[DFT (r2SCAN)] tetragonal F8 K1 Pa1 Rb2 [I-4m2]: EFG tensor eigenvalue Vzz for F = 5.02 ×10²¹ V/m², asymmetry parameter of the electric field gradient at F = 0.03